freestanding (010)-oriented monoclinic Hf0.5Zr0.5O2 (P21/c) thin film with a thickness of 6 cation layers, Hf and Zr in alternate planes, with 1 H2O taken up on each face per 27 Å² cell | r2SCAN on r2SCAN+rVV10 geometries (remark: not checked against measurements) | relative energy (references: bulk monoclinic P21/c and free H2O, 0 K): 179.4 meV per cation
unsupported 8-cation-layer ZrO2 (100) slab cleaved from the tetragonal P42/nmc phase, indexed on a 3.6 × 3.6 × 5.2 Å cell, with 2 H2O taken up on each face per 37 Å² cell | one-shot HSE06 on r2SCAN+rVV10 orbitals and geometries (remark: not checked against measurements) | relative energy (references: bulk monoclinic P21/c and free H2O, 0 K): 148.3 meV per cation | bulk energy of the parent phase with respect to monoclinic P21/c bulk: 96.6 meV per cation